Computed values

With rev-vdW-DF2, we obtain for fluorine loss from adsorbed SiF2 (SiF2* → SiF* + F*) on the Si/Ti-terminated C54-TiSi2(131) slab with bulk axes a < b < c a stretched F-Si bond length in the TS geometry (bond breaking) of 2.11 angstrom, a ν‡ (magnitude of the imaginary frequency, fixed slab) of 158 cm⁻¹, a net Bader charge on the adsorbate in the activated complex of -0.68 e and an E_ZPE(TS) − E_ZPE(IS) of -0.02 eV.